Calculations on an In atom (neighbours O at 2.14, 2.14, 2.20, 2.22 and 2.31 Å; nearest metal Zn at 3.06 Å; 2.12 Å from the defect) at an O vacancy with one H 4.3 Å away (charge 0; as H on metal; the missing O was bonded to 3 Ga; the metals nearest to the vacant site are Ga at 1.7 Å, Zn at 2.0 Å, In at 2.1 Å, Ga at 3.1 Å and Zn at 3.4 Å) in amorphous In-Ga-Zn-O (In:Ga:Zn = 1:4:1) with HSE06 on r2SCAN geometries (remark: not checked against measurements; a learned potential made the glass; this method's Ga and In couplings were 30 to 70% too small in two measured radicals; the isotropic part lacks core polarization; this form is never the stable one in HSE06) yield a ¹¹⁵In Fermi contact hyperfine coupling of 960 MHz, a principal ¹¹⁵In hyperfine coupling constant of least magnitude of 918 MHz, a principal value of A(¹¹⁵In) with the second-largest magnitude of 919 MHz and a largest-magnitude eigenvalue of the In-115 hyperfine matrix of 1044 MHz. With HSE06 on r2SCAN geometries, we obtain for an In atom (neighbours O at 2.09, 2.11, 2.11, 2.14 and 2.21 Å; nearest metal Ga at 3.12 Å; 4.6 Å from the defect) at an O vacancy holding one H (charge 0; as H on metal; the missing O was bonded to 2 In and 1 Ga; nearest metals Ga at 1.9 Å, In at 2.3 Å, Zn at 2.7 Å, In at 2.7 Å and In at 3.6 Å) in InGaZnO4 quenched into the amorphous state at 270 K ps⁻¹ (remark: not checked against measurements; a learned potential made the glass; it may ionize in a larger cell; this method's Ga and In couplings were 30 to 70% too small in two measured radicals; the isotropic part lacks core polarization; this form is never the stable one in HSE06) a ¹¹⁵In Fermi contact hyperfine coupling of 111 MHz, a principal ¹¹⁵In hyperfine coupling constant of least magnitude of 109 MHz, a principal value of A(¹¹⁵In) with the second-largest magnitude of 110 MHz and a largest-magnitude eigenvalue of the In-115 hyperfine matrix of 115 MHz. With LAK on r2SCAN geometries, we obtain for an In atom (neighbours O at 2.10, 2.15, 2.16, 2.20, 2.25 and 2.32 Å; nearest metal In at 3.14 Å; 4.61 Å from the defect) at an O vacancy holding one H (charge 0; as H on metal; the missing O was bonded to 1 In and 3 Zn; nearest metals Zn at 2.0 Å, Zn at 2.0 Å, In at 2.2 Å, Zn at 2.8 Å and In at 3.0 Å) in amorphous In-Ga-Zn-O (In:Ga:Zn = 3:1:1) (remark: not checked against measurements; a learned potential made the glass; it may ionize in a larger cell; the isotropic part lacks core polarization; this form is never the stable one in HSE06) a ¹¹⁵In Fermi contact hyperfine coupling of 76.0 MHz, a principal ¹¹⁵In hyperfine coupling constant of least magnitude of 71.0 MHz, a principal value of A(¹¹⁵In) with the second-largest magnitude of 72.0 MHz and a largest-magnitude eigenvalue of the In-115 hyperfine matrix of 84.0 MHz. With HSE06 on r2SCAN geometries, we obtain for an In atom (neighbours O at 2.09, 2.09, 2.11, 2.20 and 2.26 Å; nearest metal Zn at 3.21 Å; 4.7 Å from the defect) at an O vacancy holding one H (charge 0; as H on metal; the missing O was bonded to 3 In; nearest metals In at 2.0 Å, In at 2.3 Å, Zn at 2.8 Å, In at 2.8 Å and Zn at 3.2 Å) in amorphous oxide of In and Zn in the atomic ratio 1:1 (remark: not checked against measurements; a learned potential made the glass; it may ionize in a larger cell; this method's Ga and In couplings were 30 to 70% too small in two measured radicals; the isotropic part lacks core polarization; this form is never the stable one in HSE06) a ¹¹⁵In Fermi contact hyperfine coupling of 71.4 MHz, a principal ¹¹⁵In hyperfine coupling constant of least magnitude of 69.4 MHz, a principal value of A(¹¹⁵In) with the second-largest magnitude of 69.7 MHz and a largest-magnitude eigenvalue of the In-115 hyperfine matrix of 75.2 MHz.